Calculated properties

P21/c monoclinic phase of HfO2 with Ba dopants on 6.25% of cation sites and W co-dopants on 6.25%, zero pressure, one Hf28Ba2W2O64 SQS / HSE06 hybrid DFT / tr(ε^S)/3 (static, relative): 22.1 / smallest principal static relative permittivity, strain-clamped: 17.3 / second-largest principal static permittivity at constant strain: 21.6 / highest principal component of the static clamped-strain permittivity: 27.5
reaction MoHCp2* → MoH(Cp)* + (Cp)* on Mo/Si-terminated tetragonal MoSi2(110) / harmonic transition-state theory on RPBE//rev-vdW-DF2 / log10 of the rate constant of the forward reaction in s⁻¹ at 200 °C: 8.1 / log10 of the rate constant of the forward reaction in s⁻¹ at 300 °C: 8.9 / log10 of the rate constant of the forward reaction in s⁻¹ at 400 °C: 9.6 / log10 of the site-normalized backward rate constant in s⁻¹ at unit coverages, 300 °C: 5.0
unsaturated bond on a Si atom bonded to three other Si atoms, close to the interface of Al2O3 on Si(001), 0.5 Å into the Si from interface 2, the lower (001) face of Si against Al2O3, total charge 0, reaction: Si• + HCl → Si-Cl + H / r2SCAN+rVV10 (remark: one path at one site in one model; not checked against measurements) / asymptotic reaction energy (separated reactants to separated products): 0.17 eV
amorphous indium gallium oxide with an atomic In:Ga ratio of 3:1, In atom (with a share of the trapped electrons; neighbours O at 2.24, 2.25, 2.30 and 2.33 Å; nearest metal In at 3.01 Å; 1.65 Å from the defect) at an O vacancy (charge 0; the missing O was bonded to 3 In and 1 Ga; nearest metals In at 1.7 Å, In at 2.0 Å, Ga at 2.4 Å, In at 2.7 Å and In at 3.6 Å) / r2SCAN meta-GGA (remark: such values missed their lab check, which had only other elements; a learned potential made the glass) / ¹¹⁵In quadrupolar coupling constant C_Q: -211 MHz / electric field gradient asymmetry parameter: 0.31
(2×1) phase of Cl-covered Si(001), band of the symmetric Si-Cl stretch of Cl bonded to Si (mixed with the Si-Si stretch of Si bonded to three Cl and Si; motion of the slab's own bonds; one mode per cell) at the reacting site after the step SiCl2(g) + Cl* → SiCl3* (at a surface Si atom), A_cell = 2.4 nm² / r2SCAN+rVV10 (remark: not checked against measurements; the product may have lower forms; less sure, as it couples to atoms that were held) / infrared intensity per cell for polarization perpendicular to the surface: 2.7 km/mol
zinc-blende SiGe in F-43m, Sn on Ge's site next to a vacancy of Si, an ordered alloy, charge 0, spin 1, about C3v symmetry, nucleus: Sn with 3 Si at 2.69 to 2.70 Å, part of the defect, 3.12 Å from the atom with the most spin / PBEsol on HSE06 geometries (remark: the ground state is unsure; probably depends on the cell's size; the isotropic part lacks core polarization) / ¹¹⁹Sn isotropic hyperfine parameter: 59.4 MHz / A_dip(¹¹⁹Sn) (A∥ = A_iso + 2A_dip): 1.30 MHz
gas-phase dissociative electron attachment e⁻ + Nb(O)H(OiPr)2 → Nb(O)H(OiPr)⁻ + OiPr / B2GP-PLYP-D3(BJ)//ωB97X-D3(BJ) (remark: not checked against measurements; a ground state's spin is unsure) / thermodynamic energy threshold E_thr at 0 K: 4.11 eV
the reaction Mo((CH3)3CN)2Cl2* → Mo((CH3)3CN)Cl2* + (CH3)3CN* on Mo(110) precovered with 2.3 (CH3)3CN per nm², 1.75 nm² cell / rev-vdW-DF2 (remark: this method missed its lab check on clean surfaces' barriers; the barrier may be too high, as the path starts above the reactants' lowest state) / E_TS − E(gas-phase reactant): -1.91 eV / difference in gas-referenced transition-state energy between the covered and clean surfaces (covered − clean): 3.19 eV
amorphous gallium zinc oxide with an atomic Ga:Zn ratio of 1:2, O atom (bonded to 2 Ga and 2 Zn; 3.15 Å from the defect) at an O vacancy (charge 0; the missing O was bonded to 2 Ga and 1 Zn; nearest metals Zn at 1.5 Å, Ga at 1.9 Å, Ga at 2.4 Å, Zn at 3.2 Å and Zn at 3.4 Å) / LAK on r2SCAN geometries (remark: such values missed their lab check; a learned potential made the glass) / oxygen-17 quadrupolar coupling C_Q: 2.07 MHz
Ta2N in P-31m, Pt migration by the interstitial mechanism / PBEsol on r2SCAN geometries (remark: not checked against measurements) / activation energy for migration within the (001) plane: 1.79 eV / upper-bound activation energy for migration in three dimensions: 3.42 eV / solution energy at the highest saddle point, relative to bulk Pt: 7.50 eV
gas-phase reaction AlH(CH3)2 + CH3C(O)OH → AlH(CH3C(O)O)(CH3) + CH4 / ωB97X-D3(BJ) / d(Al–O) of the new bond in the first product: 1.92 angstrom / MBO(Al–O) for the new bond in the first product: 1.23 / q_Al (Hirshfeld, product 1): 0.51 e / d(H–C) of the new bond in the second product: 1.10 angstrom / Mayer bond order between the newly bonded H and C atoms in the second product: 1.00
freestanding anatase (I41/amd) TiO2 (101) slab with 6 cation layers, 2×1 cell, bare, 1 Al on Ti sites and 1 F on O sites per 39 Å² cell, dopants in the outermost cation layer / r2SCAN+rVV10 (remark: not checked against measurements) / solution energy (taking up corundum and HF and giving off rutile TiO2 and H2O): -0.622 eV per Al / doping-induced change in the vacuum level difference (dopant-side surface minus opposite surface): 0.09 eV
amorphous mixed oxide of indium, gallium and zinc in the atomic proportions 2:3:1, Ga atom (with a share of the trapped electrons; neighbours O at 1.86, 1.92, 2.01 and 2.35 Å; nearest metal In at 2.76 Å; 3.54 Å from the defect) at an O vacancy holding one H (charge -1; as H on metal; the missing O was bonded to 2 In, 1 Ga and 1 Zn; nearest metals In at 2.1 Å, Zn at 2.1 Å, Ga at 2.3 Å, In at 2.9 Å and Ga at 3.4 Å) / r2SCAN meta-GGA (remark: not checked against measurements; a learned potential made the glass; it may ionize in a larger cell; metals trap two of the electrons, and in HSE06 such forms are almost never as stable as charge +1; without the cell's charged background, about 0.2 eV higher per unit of positive charge; with the core hole its sign may differ) / Ga 1s BE shift (initial state only) vs. mean Ga BE of the defect-free film: 0.33 eV / initial-state ΔBE(Ga 1s) vs. the same atom without the defect: 0.19 eV
zincblende zinc sulphide in F-43m, no. 216, interstitial B atom (B_i), ground-state configuration along the migration path / HSE06 hybrid DFT (remark: a rival form or path lies close; not checked against measurements) / minimum principal component of the elastic dipole tensor, charge state +3, Fermi level at the valence band maximum (positive for expansion): 18.7 eV / intermediate principal value of the force dipole tensor (elastic dipole, positive for dilation of the crystal) in the +3 charge state, E_F at the valence band top: 18.7 eV / largest eigenvalue of the defect force-dipole tensor at charge +3, with the Fermi level at the valence band edge (positive when the defect expands the lattice): 20.8 eV
interstitial H in amorphous In-Ta oxide (In:Ta = 5:1), charge +1, as a hydroxyl whose O is bonded to In at 2.17 Å, In at 2.19 Å, with the next O 1.79 Å from H / r2SCAN meta-GGA (remark: a learned potential made the glass; this method's wavenumbers just missed their lab check) / calculated harmonic O-H stretch frequency: 3239 cm⁻¹ / R_O-H: 0.991 angstrom / Bader charge of H: 0.61 e
a-SiO2 (1 OH : 6 Si) with a single Cu interstitial, charge state +1, averaged over cells / DD-PBE0 on r2SCAN geometries (remark: not checked against measurements; the glass is a bond-switching model) / E_m (10 Å, from lowest-energy site): 0.75 eV